Computed values

As2 Sr1 Te1 (Cmcm) | r2SCAN+rVV10 | net spin moment 0.00 μ_B/atom
Ba4 O19 Ta6 (I23) | r²SCAN | net spin moment 0.00 μ_B/atom
BaYHf2N4 (R-3m) | r²SCAN | net spin moment 0.00 μ_B/atom
Br1 I4 Na1 Sn2 (Cmcm) | r²SCAN | net spin moment 0.00 μ_B/atom
Ge2 Si1 (P4<sub>2</sub>/ncm) | r2SCAN+rVV10 | net spin moment 0.00 μ_B/atom
MoSiO5 (P212121) | r2SCAN+U+rVV10 | net spin moment 0.00 μ_B/atom
Be21 Ge1 Te28 Zn6 (R3) | r²SCAN | net spin moment 0.00 μ_B/atom
O6 V3 Y1 (C2/m) | r2SCANh | net spin moment 0.00 μ_B/atom